Calculated properties

When C11H15N3O6S (P21) is calculated with r2SCAN+rVV10, the energy of formation is -0.38 eV per atom. We ran r²SCAN on Gd3Ni19B10 (C2/m) and found that its energy of formation is -0.41 eV per atom.